Calculated properties

r²SCAN+rVV10 gives Rb4AuO (Cmcm) a mean atomic volume of 40.8 Å³/atom.